Simulation summary

Formula	Symmetry	System	Method	Electron effective mass [electron masses]	experiment
10H-ZnS	P6₃mc	at 3 GPa	DFT-PBE	0.18	ZnS (phase not stated) at ambient pressure: electron mass 0.28 m_e (at Γ)